DFT results

MoRh2Zn [P4/mmm], (110) surface, 7.9 Å film by DFT (r2SCAN) => surface energy γ 2.4 J m⁻²
MnS6Te2 [C2/m, No. 12] by r2SCAN+rVV10 => average interlayer spacing 5.809 angstrom
tetragonal PbTiO3 [P4mm], Ir substituting for Pb, 1 in 8 by AM05 (remark: doubtful: it includes the strain energy of another functional's geometry) => substitutional energy 4.0 eV
(100)-oriented intermetallic CoAgCu surface [C2/m, No. 12], film thickness 11.9 Å by MACE-MPA-0 (machine-learned potential) => surface energy γ 1.4 J m⁻²
Bi3SbSc2Te9 [P1, No. 1], neutral V_Bi center (site 3 of 3), 30-atom supercell, referenced to the pure elements by HSE06+D3(BJ) (remark: doubtful: it includes the strain energy of another functional's geometry) => E_f 3.3 eV
In4NP3 [Amm2, No. 38], Si_In center (next to 4 P), 1 in every 16 substituted by DFT-PBEsol => calculated highest occupied to lowest unoccupied eigenvalue gap 0.000 eV
Ag2Nb2Se5S [Amm2] by SG4 => average DOS within approximately ±0.4 eV of the Fermi level 0.191 states/eV per atom
K2TlVSe4 (potassium thallium vanadium selenide) [I-42m, No. 121], (001) facet, film thickness 19.1 Å by DFT (r2SCAN) => VBM depth below vacuum 5.6 eV
Fr2CdTe2 [Ibam], S substituting for Te, 1 in 12 by DD-r2SCANH => calculated width of the largest electronic gap close to EF 3.023 eV, calculated highest occupied to lowest unoccupied eigenvalue gap 3.023 eV
intermetallic Ti2NiPtAl10 [I4/mmm, No. 139] by DFT (r2SCAN) => formation energy -0.5 eV per atom
Ba2TaO4 (barium tantalum oxide) [I4/mmm, No. 139], (001) facet, film thickness 13.3 Å by DFT (r2SCAN) => electron work function 2.7 eV
ordered Hf0.75Zr0.25P [P3m1, No. 156], neutral V_P center (site 2 of 4), 32-atom supercell, referenced to the pure elements by vdW-DF-cx (remark: doubtful: it includes the strain energy of another functional's geometry) => E_f 4.2 eV